Simulation summary

When CoCrF7 [C2/m] is calculated with HSE06+D3, the ΔE<sub>f</sub> is -2.36 eV atom⁻¹. When magnesium thioaluminate [Pmn2<sub>1</sub>] is calculated with r2SCAN, the ΔE<sub>f</sub> is -1.38 eV atom⁻¹.